Calculated properties

crystal & symmetry & system & method & remark & largest displacement magnitude among host-lattice atoms [angstrom] \\
\hline
AlB$_{5}$N$_{6}$ & Cm, no. 8 & neutral O interstitial defect, simulation box of 36 atoms & rVV10 & - & 0.842 \\
Hf3ZrMoWN6 & R3 & neutral Mo vacancy, 48-atom cell & DFT (r2SCAN) & doubtful: the cell's symmetry or starting geometry may have kept it from a lower structure & 0.435 \\
LuScSbBi & R3m, no. 160 & neutral Li interstitial defect, simulation box of 28 atoms & DFT-PBE & - & 0.186 \\
SrSnP & P4/nmm, no. 129 & neutral P monovacancy, simulation box of 24 atoms & DFT-PBEsol & - & 0.257 \\
InAl2As3 & P3m1 & neutral H interstitial, 54-atom cell & DFT-PBEsol & - & 0.580 \\
Ti$_{8}$C$_{5}$ & R$\bar{3}$m, no. 166 & neutral interstitial Ti, simulation box of 26 atoms & DFT-PBEsol & - & 0.509 \\
anticotunnite dicesium selenide & - & neutral interstitial Se, simulation box of 24 atoms & DFT-PBEsol & - & 1.041 \\
Li$_{2}$TiWO$_{6}$ & R3, no. 146 & neutral Li-on-Ti antisite, simulation box of 40 atoms & DFT-PBE & - & 0.172 \\